Crystal & Space group & Theory & DOS near E$_{F}$ (about ±0.2 eV) [states/eV per atom] & Near-E$_{F}$ spin polarization [%] & Maximum local spin moment [μ_B] \\
\hline
Ni$_{2}$VZrSi$_{4}$ & #99 & hybrid DFT (HSE06) & 0.240 & 1.29 & 0.473 \\